Calculated properties

RuNb2Ti2 (space group R-3m, #166) by HISS (remark: doubtful: the cell and its end members may not have kept one structure) => enthalpy of mixing ΔH_mix from the R-3m end members Ti4Ru and Nb4Ru 90.59 meV atom⁻¹